Within HSEsol, a (101) slab of Ir4MgSc5 in P4/mmm, No. 123 (film 12.3 angstroms in thickness) (remark: doubtful: it includes the strain energy of another functional's geometry) is found to have a surface energy of 2.25 J/m².

Within PET-OMat-S (machine-learned potential), a (001) slab of MoW2 in Cmcm, No. 63 (film 6.7 angstroms in thickness) is found to have a surface energy of 3.10 J/m².

Within PET-OMat-S (machine-learned potential), a (11-20) slab of As2LaPt2Sr in P-3m1, No. 164 (film 8.6 angstroms in thickness) is found to have a surface energy of 0.94 J/m².

Within DFT (r2SCAN), a (100) slab of CN2NbTi2 in I4mm, No. 107 (film 6.1 angstroms in thickness) is found to have a surface energy of 3.05 J/m².

A (100) slab of BrO4Rb in Pnma, No. 62 (film 9.4 angstroms in thickness) was studied in DFT (r2SCAN), where its surface energy equals 0.21 J/m².

A (11-20) slab of CdS2Se3Zn4 in R3m, No. 160 (film 7.9 angstroms in thickness) was studied in DFT-PBEsol, where its surface energy equals 0.40 J/m².

A (100) slab of AlBCu2S4 in I-4, No. 82 (film 5.1 angstroms in thickness) was studied in DFT-PBEsol (remark: doubtful: the cells may differ in a second way, such as a distortion that only some of them made, so their differences needn't come from the stated change), where its surface energy equals 0.86 J/m².

Within BEEF-vdW, the (100) surface of Mg3SSe2 in Immm (9.5 Å film) (remark: doubtful: it includes the strain energy of another functional's geometry) is found to have a surface energy of 0.87 J/m².

Within DFT-PBEsol, the (10-10) surface of PdNiSn2 in P-3m1 (3.5 Å film) is found to have a surface energy of 1.16 J/m².

Within r2SCAN+SOC, the (10-10) surface of Sc6RhAs2 in P-62m (19.0 Å film) (remark: doubtful: it includes the strain energy of another functional's geometry) is found to have a surface energy of 0.91 J/m².

A (11-20) slab of As2Cd2Ra in P-3m1, No. 164 (film 9.1 angstroms in thickness) was studied in DFT-PBEsol, where its surface energy equals 0.55 J/m².

Within PET-OMat-S (machine-learned potential), the (10-10) surface of Ni3In in P63/mmc (4.6 Å film) is found to have a surface energy of 1.26 J/m².

A (10-10) slab of Al3Ti2Zn in P63/mmc, No. 194 (film 13.3 angstroms in thickness) was studied in DFT (r2SCAN), where its surface energy equals 1.77 J/m².

A (110) slab of cubic TeZn (film 17.1 angstroms in thickness) was studied in PET-OMat-S (machine-learned potential), where its surface energy equals 0.23 J/m². In experiments on it, the surface energy is 0.56 J/m² ((110) face, fracture energy, fracture experiments).

Within HISS, a (100) slab of BCCuY in P4/nmm, No. 129 (film 7.1 angstroms in thickness) (remark: doubtful: it includes the strain energy of another functional's geometry) is found to have a surface energy of 2.05 J/m².

Within PET-OMat-S (machine-learned potential), a (110) slab of Mg4NiRh in P4/mmm, No. 123 (film 8.8 angstroms in thickness) is found to have a surface energy of 1.16 J/m².

A (001) slab of MoO3Y in Pnma, No. 62 (film 10.4 angstroms in thickness) was studied in DFT-PBEsol (remark: not the ground state; doubtful), where its surface energy equals 1.40 J/m².

A (110) slab of AgCu in P4/mmm, No. 123 (film 4.1 angstroms in thickness) was studied in SevenNet-l3i5 (machine-learned potential), where its surface energy equals 1.06 J/m².

A (10-10) slab of NiSiTa in P-62m, No. 189 (film 10.6 angstroms in thickness) was studied in DFT-PBEsol, where its surface energy equals 3.04 J/m².

The (11-20) surface of CdTiTeO6 in P312 (5.2 Å film) was studied in DFT-PBEsol, where its surface energy equals 1.05 J/m².

A (101) slab of CoGe3Ti4 in I4/mcm, No. 140 (film 11.0 angstroms in thickness) was studied in r2SCAN+rVV10 (remark: doubtful: it includes the strain energy of another functional's geometry), where its surface energy equals 2.09 J/m².

The (101) surface of Rb4SSe in P4/mmm (4.5 Å film) was studied in MS0 (remark: doubtful: it includes the strain energy of another functional's geometry), where its surface energy equals 0.16 J/m².

A (001) slab of Cu3Ni in Pmmn, No. 59 (film 17.2 angstroms in thickness) was studied in MACE-MPA-0 (machine-learned potential), where its surface energy equals 1.41 J/m².

Within PET-MAD-S 1.6 (machine-learned potential), a (11-20) slab of BiInN2Sc4 in P-6m2, No. 187 (film 8.2 angstroms in thickness) is found to have a surface energy of 1.24 J/m².